DFT results

K2AgRhH6 (space group P-3m1) by GW (G0W0 from HSE06) => theoretical smallest direct gap 4.449 eV
HgSe (space group Pnma), (100) in-plane biaxial strain of -0.75% by r2SCAN+D3(BJ) => theoretical smallest direct gap 0.384 eV; vs measured: unstrained HgSe (F-43m): band gap 0.0 eV (zero-gap material)
zinc blende AlSb by DSH => theoretical smallest direct gap 2.323 eV; vs measured: smallest direct gap 2.2 eV
TaMnIrAl (space group F-43m), +1.5% uniaxial strain along [111], other dimensions held by LAK => theoretical smallest direct gap 0.998 eV
Cd3PbSSe2Te (space group Cm) by r²SCAN => theoretical smallest direct gap 1.935 eV
BaCd3S4 (space group P4/mmm), under 2 GPa by HSE06 => theoretical smallest direct gap 1.354 eV
Br5Fr2NbSe (space group I4mm) by HSE06 => theoretical smallest direct gap 2.494 eV
BeZnSeTe (space group P3m1), at 1.5 GPa by DD-RSH-CAM => theoretical smallest direct gap 2.689 eV
ScY3Ga2N6 (space group P3m1) by DD-RSH-CAM => theoretical smallest direct gap 2.619 eV
CsFH (space group C2/m) by SOGGA => theoretical smallest direct gap 5.632 eV
GeMg2O6Ti (space group C2/m) by DD-r2SCANH => theoretical smallest direct gap 4.875 eV
GeHfO4 (space group Cmmm) by HSE06 => theoretical smallest direct gap 3.420 eV